Crystal  Method  Remark  Result
monoclinic LaNbO4(010) with a monoclinic HfSe3(101) overlayer  r²SCAN+rVV10 with HSE06 band edges  -  band offset VBM(film) − VBM(substrate) 3.38 eV; band offset CBM(film) − CBM(substrate) -1.05 eV
Cu(001) in contact with wolframite-structured ZnWO4(010)  r²SCAN+rVV10  -  interface distance d_int 1.95 angstrom
hexagonal perovskite Ba5Ta4O15(0001)/orthorhombic FeP2(001) interface  r²SCAN+rVV10  -  ideal work of separation (W_sep) 0.977 J m-2; shortest film–substrate distance 1.97 angstrom; potential step due to the interface dipole -2.84 eV
BL YPS4  r²SCAN+rVV10  -  interlayer normal stiffness 36.2 GPa/nm; interlayer shear force constant per unit area 14.4 GPa/nm; vertical distance between the layers' facing surface atoms 1.67 angstrom
V3Si on SiGe(110)  r²SCAN  -  interface energy E_int 0.868 J m-2
hexagonal NiSb(10-10) on a hexagonal YCuO2(10-10) substrate, fit 2  r²SCAN+rVV10 with HSE06 band edges  this method failed a lab check: a barrier's change between two metals on one substrate  electron barrier height 2.53 eV; hole barrier height 1.40 eV
cubic AlAs(110)/tetragonal CuGaS2(101) interface  r²SCAN+rVV10  -  ideal work of separation (W_sep) 0.956 J m-2; shortest film–substrate distance 2.28 angstrom; potential step due to the interface dipole -0.0528 eV
B2 YbIn(110)/cubic LaPt2(110) interface  r²SCAN+rVV10  -  ideal work of separation (W_sep) 2.56 J m-2; shortest film–substrate distance 2.66 angstrom; Φ(film) − Φ(substrate) 0.307 eV